DFT results

Crystal & Symmetry & System & Method & Remark & Result \\
\hline
IrNiO$_{6}$Sr$_{3}$ & R$\bar{3}$c & substitutional Al impurity at the Ni site (Al$_{Ni}$), 1 in 4 & PBEsol & doubtful: the moment doesn't fit the electron count, so bands are partly filled on this k-mesh & electronic DOS in a window of about ±0.4 eV centered on the Fermi energy 0.519 states/eV per atom; spin polarisation near the Fermi level -1.56 %; net spin magnetic moment per cell 3.601 μ_B; largest local spin magnetic moment μ$_{spin}$ 1.310 μ_B \\
MnNb$_{2}$Ta$_{2}$ & I4/mmm & - & HSE06 & - & electronic DOS in a window of about ±0.4 eV centered on the Fermi energy 0.704 states/eV per atom \\